gas-phase abstraction step [Ru(cymene)(chd)] + CH3 → [Ru(cyclo[C(CH(CH2)(CH3))CHCHC(CH3)CHCH])(chd)] + CH4, chd: 1,3-cyclohexadiene, cymene: p-cymene | transition-state theory with Eckart tunneling on ωB97M-V//ωB97X-D3(BJ) (remark: not checked against measurements) | high-pressure-limit log₁₀(reaction efficiency per collision) at 100 °C: -10.7 | high-pressure-limit log₁₀(reaction efficiency per collision) at 200 °C: -9.5 | high-pressure-limit log₁₀(reaction efficiency per collision) at 300 °C: -8.7 | high-pressure-limit log₁₀(reaction efficiency per collision) at 400 °C: -8.0
ligand-exchange pathway from In(CH3)3 + BBr3 to In(CH3)2Br + BBr2CH3 in the gas phase | transition-state theory with Eckart tunneling on ωB97M-V//ωB97X-D3(BJ) (remark: not checked against measurements) | high-pressure-limit log₁₀(reaction efficiency per collision) at 100 °C: -8.3 | high-pressure-limit log₁₀(reaction efficiency per collision) at 200 °C: -7.8 | high-pressure-limit log₁₀(reaction efficiency per collision) at 300 °C: -7.5 | high-pressure-limit log₁₀(reaction efficiency per collision) at 400 °C: -7.3
gas-phase protolysis Hf(N(CH3)2)4 + (CH3)2NNH2 → Hf(CH3N(CH3)NH)(N(CH3)2)3 + HN(CH3)2 | transition-state theory with Eckart tunneling on ωB97M-V//ωB97X-D3(BJ) (remark: this method missed its lab check on rates; overstated, as the saddle lies below the reactants) | high-pressure-limit log₁₀(reaction efficiency per collision) at 100 °C: -4.4 | high-pressure-limit log₁₀(reaction efficiency per collision) at 200 °C: -5.0 | high-pressure-limit log₁₀(reaction efficiency per collision) at 300 °C: -5.3 | high-pressure-limit log₁₀(reaction efficiency per collision) at 400 °C: -5.5
gas-phase proton-transfer reaction W(NH2)F5 + NH3 → W(NH2)2F4 + HF | transition-state theory with Eckart tunneling on ωB97M-V//ωB97X-D3(BJ) (ωB97X-V for some structures) (remark: this method missed its lab check on rates) | high-pressure-limit log₁₀(reaction efficiency per collision) at 100 °C: -14.0 | high-pressure-limit log₁₀(reaction efficiency per collision) at 200 °C: -12.1 | high-pressure-limit log₁₀(reaction efficiency per collision) at 300 °C: -10.9 | high-pressure-limit log₁₀(reaction efficiency per collision) at 400 °C: -10.0
gas-phase abstraction Ru(Me-amd)2(CO)2 + CH3 → Ru(CH3NC(CH2)NCH3)(Me-amd)(CO)2 + CH4, Me-amd: N,N'-dimethylacetamidinate | transition-state theory with Eckart tunneling on ωB97M-V//ωB97X-D3(BJ) (remark: not checked against measurements) | high-pressure-limit log₁₀(reaction efficiency per collision) at 100 °C: -9.2 | high-pressure-limit log₁₀(reaction efficiency per collision) at 200 °C: -8.3 | high-pressure-limit log₁₀(reaction efficiency per collision) at 300 °C: -7.6 | high-pressure-limit log₁₀(reaction efficiency per collision) at 400 °C: -7.1
gas-phase proton-transfer reaction Ta(CH3O)4(OH) + H2O → Ta(CH3O)3(OH)2 + CH3OH | transition-state theory with Eckart tunneling on ωB97M-V//ωB97X-D3(BJ) (remark: this method missed its lab check on rates; overstated, as the saddle lies below the reactants) | high-pressure-limit log₁₀(reaction efficiency per collision) at 100 °C: -3.0 | high-pressure-limit log₁₀(reaction efficiency per collision) at 200 °C: -3.4 | high-pressure-limit log₁₀(reaction efficiency per collision) at 300 °C: -3.6 | high-pressure-limit log₁₀(reaction efficiency per collision) at 400 °C: -3.7
gas-phase protolysis ScCp2Cl + HCl → ScCpCl2 + CpH | transition-state theory with Eckart tunneling on ωB97M-V//ωB97X-D3(BJ) (remark: this method missed its lab check on rates) | high-pressure-limit log₁₀(reaction efficiency per collision) at 100 °C: -6.7 | high-pressure-limit log₁₀(reaction efficiency per collision) at 200 °C: -6.3 | high-pressure-limit log₁₀(reaction efficiency per collision) at 300 °C: -6.0 | high-pressure-limit log₁₀(reaction efficiency per collision) at 400 °C: -5.7
gas-phase ligand exchange Cu(dmap)2 + AlCl3 → Cu(dmap)Cl + Al(dmap)Cl2, dmap: 1-dimethylamino-2-propoxide | transition-state theory with Eckart tunneling on ωB97M-V//ωB97X-D3(BJ) (remark: not checked against measurements; in ωB97M-V at 300 °C it's limited by collisions, so only an upper bound; overstated, as the saddle lies below the reactants; the pair may be trapped as a complex) | high-pressure-limit log₁₀(reaction efficiency per collision) at 100 °C: 0.0 | high-pressure-limit log₁₀(reaction efficiency per collision) at 200 °C: 0.0 | high-pressure-limit log₁₀(reaction efficiency per collision) at 300 °C: 0.0 | high-pressure-limit log₁₀(reaction efficiency per collision) at 400 °C: 0.0
gas-phase oxidative addition CuCp + SiH2Cl2 → Cu(SiH2Cl)CpCl | transition-state theory with Eckart tunneling on ωB97M-V//ωB97X-D3(BJ) (remark: this method missed its lab check on rates; overstated, as the saddle lies below the reactants; may be far slower at low pressure) | high-pressure-limit log₁₀(reaction efficiency per collision) at 100 °C: -1.5 | high-pressure-limit log₁₀(reaction efficiency per collision) at 200 °C: -2.3 | high-pressure-limit log₁₀(reaction efficiency per collision) at 300 °C: -2.8 | high-pressure-limit log₁₀(reaction efficiency per collision) at 400 °C: -3.2
gas-phase proton-transfer reaction Ti(CH3O)I3 + CH3OH → Ti(CH3O)2I2 + HI | transition-state theory with Eckart tunneling on ωB97M-V//ωB97X-D3(BJ) (remark: this method missed its lab check on rates) | high-pressure-limit log₁₀(reaction efficiency per collision) at 100 °C: -6.2 | high-pressure-limit log₁₀(reaction efficiency per collision) at 200 °C: -5.9 | high-pressure-limit log₁₀(reaction efficiency per collision) at 300 °C: -5.8 | high-pressure-limit log₁₀(reaction efficiency per collision) at 400 °C: -5.6
the gas-phase ligand exchange AlH(CH3)2 + GeH4 → AlH2(CH3) + GeH3CH3 | transition-state theory with Eckart tunneling on ωB97M-V//ωB97X-D3(BJ) (remark: not checked against measurements) | high-pressure-limit log₁₀(reaction efficiency per collision) at 100 °C: -21.1 | high-pressure-limit log₁₀(reaction efficiency per collision) at 200 °C: -17.6 | high-pressure-limit log₁₀(reaction efficiency per collision) at 300 °C: -15.3 | high-pressure-limit log₁₀(reaction efficiency per collision) at 400 °C: -13.6
ligand-exchange pathway from SiH(CH3)3 + GeH4 to SiH2(CH3)2 + GeH3CH3 in the gas phase | transition-state theory with Eckart tunneling on ωB97M-V//ωB97X-D3(BJ) (remark: not checked against measurements) | high-pressure-limit log₁₀(reaction efficiency per collision) at 100 °C: -50.0 | high-pressure-limit log₁₀(reaction efficiency per collision) at 200 °C: -40.3 | high-pressure-limit log₁₀(reaction efficiency per collision) at 300 °C: -34.0 | high-pressure-limit log₁₀(reaction efficiency per collision) at 400 °C: -29.5
ligand-exchange pathway from Nb(C2H5)F4 + Zn(C2H5)2 to Nb(C2H5)2F3 + Zn(C2H5)F in the gas phase | transition-state theory with Eckart tunneling on ωB97M-V//ωB97X-D3(BJ) (remark: not checked against measurements; overstated, as the saddle lies below the reactants) | high-pressure-limit log₁₀(reaction efficiency per collision) at 100 °C: -7.0 | high-pressure-limit log₁₀(reaction efficiency per collision) at 200 °C: -5.9 | high-pressure-limit log₁₀(reaction efficiency per collision) at 300 °C: -5.8 | high-pressure-limit log₁₀(reaction efficiency per collision) at 400 °C: -5.8
gas-phase proton-transfer reaction Zr(OH)3Cl + H2O → Zr(OH)4 + HCl | transition-state theory with Eckart tunneling on ωB97M-V//ωB97X-D3(BJ) (remark: this method missed its lab check on rates) | high-pressure-limit log₁₀(reaction efficiency per collision) at 100 °C: -7.4 | high-pressure-limit log₁₀(reaction efficiency per collision) at 200 °C: -6.7 | high-pressure-limit log₁₀(reaction efficiency per collision) at 300 °C: -6.2 | high-pressure-limit log₁₀(reaction efficiency per collision) at 400 °C: -5.9
bimolecular oxidative-addition reaction between PtCl2(CO)2(g) and HF(g) producing PtHCl2F(CO)2(g) | transition-state theory with Eckart tunneling on ωB97M-V//ωB97X-D3(BJ) (remark: this method missed its lab check on rates; a far lower saddle may exist; may be far slower at low pressure) | high-pressure-limit log₁₀(reaction efficiency per collision) at 100 °C: -45.4 | high-pressure-limit log₁₀(reaction efficiency per collision) at 200 °C: -36.7 | high-pressure-limit log₁₀(reaction efficiency per collision) at 300 °C: -30.9 | high-pressure-limit log₁₀(reaction efficiency per collision) at 400 °C: -26.8
gas-phase proton-transfer reaction B(CH3)3 + PH3 → CH3B(CH3)PH2 + CH4 | transition-state theory with Eckart tunneling on ωB97M-V//ωB97X-D3(BJ) (remark: this method missed its lab check on rates) | high-pressure-limit log₁₀(reaction efficiency per collision) at 100 °C: -22.1 | high-pressure-limit log₁₀(reaction efficiency per collision) at 200 °C: -18.4 | high-pressure-limit log₁₀(reaction efficiency per collision) at 300 °C: -16.0 | high-pressure-limit log₁₀(reaction efficiency per collision) at 400 °C: -14.3